r²SCAN predicts that U2Si (C2/m) has a magnetic moment of 0.00 Bohr magnetons per atom.